Computed values

Crystal	Space group	System	Method	Remark	Result
adsorbed CFCOH on Rh(211)	-	-	r2SCAN+rVV10//rev-vdW-DF2	the same calculation in rev-vdW-DF2 missed its lab check; the slab's lower magnetic state isn't used	adsorption energy (negative values indicate binding) -5.23 eV; E_form using H₂O, CH₄, HF and H₂ gases as references 2.53 eV
CH2NH adsorbed on Si-terminated NiSi2(111)	-	-	detailed balance with unit sticking on r2SCAN+rVV10//rev-vdW-DF2	the same calculation in rev-vdW-DF2 missed its lab check on binding energies	base-10 logarithm of the desorption rate constant in s⁻¹ at 200 °C 1.4; base-10 logarithm of the desorption rate constant in s⁻¹ at 300 °C 4.2; base-10 logarithm of the desorption rate constant in s⁻¹ at 400 °C 6.1
wurtzite AlN with Ga on 16.7% of the cation sites	-	stress-free, one quasi-random Al40Ga8N48 cell, single domain	r2SCAN+rVV10	not checked against measurements	e33 1.34 C/m2; e31 -0.56 C/m2; e15 -0.33 C/m2; effective piezoelectric stress coefficient e31,f of a clamped film -0.92 C/m2
molybdite (molybdenum trioxide)	-	K interstitial (Kᵢ)	DD-RSH-CAM	this charge state isn't settled	closest potassium–oxygen distance, charge state -1 2.20 Å
Lu-doped In₂O₃ (Ia-3, 6.25% of In sites substituted, 1.9×10²¹ cm⁻³)	-	periodic array of neutral dopants, site beside 6 O, at the undoped r2SCAN lattice, site symmetry 2, no spin-orbit coupling	r2SCAN meta-GGA	not checked against measurements; another form is close in energy, and other methods may prefer it	doping-induced shift of the lowest sublevel of the split valence band edge -0.091 eV; spectral weight of the lowest VBM-derived level 11 %; valence band edge shift due to doping (second split component from the bottom) -0.010 eV; spectral weight of the second-lowest sublevel of the split valence band edge 82 %
reaction CCH₂CH₂CO* + O* → CCHCH₂CO* + OH* on the Ru(0001) surface	-	-	RPBE//rev-vdW-DF2	-	reaction barrier referenced to the separately adsorbed reactants 1.75 eV
monoclinic HfO2	P21/c	interstitial Ta, charge 0, spin 1/2, about C1 symmetry, nucleus: Hf with 7 O at 2.02 to 2.23 Å, 3.35 Å from the atom with the most spin	PBEsol on HSE06 geometries	hardly checked against measurements for such a metal; the orbital term is left out, and may be large; the isotropic part lacks core polarization	isotropic hyperfine coupling constant of ¹⁷⁷Hf 9.62 MHz; ¹⁷⁷Hf anisotropic hyperfine parameter b (A∥ = a + 2b) 0.23 MHz
Ba-substituted perovskite SrTiO₃ (3 Ba on Sr sites per 4 formula units)	-	lowest arrangement found, (111) film at 0% biaxial strain, space group Pm, pseudocubic axes a ≤ b ≤ c, single domain at 0 K and fixed strain	r2SCAN+rVV10 with PBEsol's Born charges and ε∞	this method missed its lab check; for one orientation of the dopants; seems to include a switch that may be irreversible; the cell is polar, so this may be a frozen ferroelectric's response; r2SCAN+rVV10 missed a lab check of how strain shifts anatase's soft mode; omits the quantum motion that keeps real SrTiO3 non-polar	polarisation response to a 1 MV/cm field normal to the film, in the more polarisable sense 24.84 μC/cm2; volumetric energy storage density (ESD) at 1 MV/cm across the film thickness in the softer bias polarity 4.13 J/cm³
Ga dangling-bond centre with two As and one O neighbours near the interface of Al₂O₃ and cation-terminated In₀.₅Ga₀.₅As(001)	-	0.3 Å into the In0.5Ga0.5As from interface 2, the lower cation-terminated (001) face of In0.5Ga0.5As against Al2O3	r2SCAN meta-GGA	one site in one model; one charge is only metastable; its depth differs with its charge; the same calculation in HSE06 failed its lab check on Si and SiC	+1/-1 trap level above the In₀.₅Ga₀.₅As valence band edge 0.78 eV; 0/-1 trap level above the In₀.₅Ga₀.₅As valence band edge 0.69 eV
Si-adsorbed fcc Cu(100), 1 Si atom per simulation cell	-	102 Å² surface cell	PBEsol + Boltzmann transport	the same calculation in r2SCAN missed its lab check	non-specularity 1 − p of electron scattering (0 if specular) 0.510; resistivity size-effect coefficient per surface, Δρ × t, thick-film limit 5.85 μΩ cm nm; diffuse scattering cross section per defect 51.5 Å²; defect-induced increase in the resistivity-thickness product, scaled to a defect density of 1 nm⁻² 5.91 μΩ cm nm
clean (0001) facet of Co	-	reaction [C6H17N2Si]* + Hf(NMe2)4 → NMe2* + [C6H17N2Si]Hf(NMe2)3* (Hf(NMe2)4 = tetrakis(dimethylamido)hafnium) at a full inhibitor layer of bis(dimethylamino)dimethylsilane (bound by SiMe2(NMe2)2 → SiC6H17N2* + ½ H2; 0.7 per nm²), 1.47 nm² cell, gas at 10 Pa	transition-state theory on rev-vdW-DF2//r2SCAN+rVV10	not checked against measurements; from a constrained structure, not a true saddle; the final products' energy is unknown; with estimated vibrations	log10 of the site-normalized net reaction rate in s⁻¹ at 150 °C, with competing channels neglected -19.7; log10 of the site-normalized net reaction rate in s⁻¹ at 250 °C, with competing channels neglected -16.9; log10 of the site-normalized net reaction rate in s⁻¹ at 350 °C, with competing channels neglected -15.0
the reaction NH2NH* → NHNH* + H* on W(110)	-	-	r2SCAN+rVV10//rev-vdW-DF2	the same calculation in rev-vdW-DF2 missed its lab check	activation energy from the adsorbed reactant 1.08 eV
iridium	Fm3̄m, No. 225	Brᵢ migration	RPBE + harmonic transition-state theory on rescaled r2SCAN geometries and vibrations	not checked against measurements; the small cell strains the interstitial, raising its energy; the small cell strains the saddle, raising its energy; most of the impurity would be trapped at vacancies, so a measured diffusivity would be lower	log₁₀ D (D in m²/s) at 100 °C -21.6; log₁₀ D (D in m²/s) at 400 °C -14.6; log₁₀ D (D in m²/s) at 800 °C -11.4; effective activation energy of diffusivity, −k_B d(ln D)/d(1/T), at 400 °C 1.17 eV; base-10 logarithm of the Arrhenius prefactor for diffusion in m²/s at 400 °C -5.9
bare NiSi(010) surface, indexed in Pnma with b as the shortest axis	-	reaction Ru(tmm)(CO)3 → Ru(tmm)(CO)2* + CO* (Ru(tmm)(CO)3 = tricarbonyl(trimethylenemethane)ruthenium) at a full inhibitor layer of (dimethylamino)trimethylsilane (bound by SiMe3(NMe2) → SiC5H14N* + ½ H2; 0.9 per nm²), 1.13 nm² cell, gas at 10 Pa	transition-state theory on rev-vdW-DF2//r2SCAN+rVV10	not checked against measurements; the slab has a lower form; with estimated vibrations	Arrhenius activation energy of the surface reaction starting from the adsorbed state at 250 °C 0.23 eV; log10 of the rate constant from the adsorbed state in s⁻¹ at 250 °C 10.8; log10(k_rev/s⁻¹) at 250 °C 3.3; log₁₀ of the forward reaction rate per surface site (s⁻¹) at 250 °C, back reaction ignored 3.1
CuAu-I GaAlAs₂	-	Mg atom occupying a Ga lattice site (Mg_Ga), an ordered alloy, with the pure elements as reservoirs	r2SCAN with HSE06 band edges	not checked against measurements	formation energy ΔE_f with the Fermi level at the center of the bandgap -0.13 eV; equilibrium charge state for a mid-gap Fermi level -1 e
the gas-phase addition MoO2Cl2 + Si2H6 → MoO(SiH3O)(SiH3)Cl2	-	-	ωB97X-D3(BJ)	-	Mo partial charge in the first reactant (Hirshfeld scheme) 0.89 e; Si-Si bond length (reacting bond, second reactant) 2.33 Å; bond order (Mayer) of the second reactant's Si-Si bond involved in the reaction 0.95; second reactant's Hirshfeld charge on the reaction-site silicon atom 0.2 e
breaking of the Hf-O bond by H₃PO₄(aq) in hafnium silicate modeled as the cluster HfF₃-OSi(OH)₃	-	3 further explicit waters, etchant at 1 mol/L, a path on which the metal first binds the new group	r2SCAN-D4/SMD//B3LYP-D4	this method missed its lab check; in ωB97M-V/SMD it lies below a neighboring minimum, so is no barrier from that side; includes the metal's uptake of water; the metal may hold too few waters; forms with a further bridge, which can be much lower, were left out	Gibbs free energy of the second transition state (H transfer) relative to the separated reactants at 25 °C -59.9 kJ mol⁻¹
polar orthorhombic zirconia	-	W interstitial (Wᵢ)	r2SCAN meta-GGA	this charge state isn't settled	closest tungsten–oxygen distance, charge state +6 1.86 Å; closest tungsten–oxygen distance, charge state +5 1.86 Å; closest tungsten–oxygen distance, charge state +4 1.93 Å; closest tungsten–oxygen distance, charge state +2 2.05 Å; closest tungsten–oxygen distance, charge state +1 2.08 Å; closest tungsten–oxygen distance, charge state 0 2.08 Å
N on O's site in amorphous InGaZnO4	-	at an O site originally bonded to Ga at 1.92 Å, Zn at 2.00 Å, Ga at 2.11 Å, In at 2.25 Å	HSE06 hybrid DFT	a learned potential made the glass; not checked against measurements, and a related check on crystals missed; one site in one model	incorporation energy of ½N₂ into the O vacancy (initial charge 0, final charge -1, Fermi energy at the CBM, negative if exothermic) -0.47 eV; incorporation energy of ½N₂ into the O vacancy (initial charge +2, final charge -1, Fermi energy at the CBM, negative if exothermic) -0.11 eV
SiBrCl₃ adsorbed on the Si-terminated TiSi(210) surface (b < c < a)	-	-	detailed balance with unit sticking on rev-vdW-DF2	this method missed its lab check on binding energies	base-10 logarithm of the desorption rate constant in s⁻¹ at 200 °C 10.0; base-10 logarithm of the desorption rate constant in s⁻¹ at 300 °C 11.1; base-10 logarithm of the desorption rate constant in s⁻¹ at 400 °C 11.8
gas-phase dissociative ionization e⁻ + SnHMe → SnMe⁺ + H + 2 e⁻	-	-	PBE0-D3(BJ)//ωB97X-D3(BJ)	not checked against measurements	reaction threshold energy from thermochemistry at 0 K 9.27 eV
bare (100) face of TiN vs. amorphous Al₂O₃ with 7.2 OH per nm²	-	initial uptake of tricarbonyl(cycloheptatriene)molybdenum after the inhibitor butanal (100 Pa; a layer with a one-molecule gap in each cell wherever it stays), precursor at 10 Pa	transition-state theory on optB88-vdW//r2SCAN+rVV10 (no better than guessing on published processes)	r2SCAN+rVV10 missed its lab check on sticking probabilities; first steps on ideal surfaces, not a film's selectivity; one patch of a glass that a learned potential made; the slab has a lower form; this approach missed its lab check on selectivity; uptake on Al2O3 is rough; uptake on TiN(100) is rough	lg of the uptake rate on TiN(100) relative to that on Al₂O₃, at 150 °C -12.8; lg of the uptake rate on TiN(100) relative to that on Al₂O₃, at 250 °C -10.1; lg of the uptake rate on TiN(100) relative to that on Al₂O₃, at 350 °C -8.4
anatase TiO2	I41/amd	Cu on Ti's site, with the pure elements as reservoirs	r2SCAN with HSE06 band edges	not checked against measurements	formation energy ΔE_f with the Fermi level at the center of the bandgap 9.49 eV; equilibrium charge state for a mid-gap Fermi level -1 e
perovskite CaTiO3 with 1 Hf for Ti in 8 formula units	-	stress-free, space group P1, pseudocubic axes a ≤ b ≤ c, single domain at 0 K and fixed strain	DFT-LDA	the same calculation in r2SCAN+rVV10 missed its lab check; functionals disagree on how polar it is; the cell is polar, so this may be a frozen ferroelectric's response; r2SCAN+rVV10 overestimates undoped CaTiO3's permittivity	dielectric constant along a between fields of ±1 MV/cm 143; field-induced polarization along a at 1 MV/cm (stiffer sense) 12.32 μC/cm2; dielectric energy density under 1 MV/cm applied in the less polarizable sense along a 4.90 J/cm³; P_ind at 1 MV/cm along the more polarizable of +a and −a 12.77 μC/cm2; capacitive energy density at an a-axis electric field of 1 MV/cm with the softer polarity 4.88 J/cm³